## HfCaO<sub>3</sub> in R3c, no. 161
HLE16 results
direction-averaged optical dielectric constant: 3.939
mean long-wavelength refractive index: 1.985
refractive index difference n<sub>e</sub> − n<sub>o</sub>: -0.044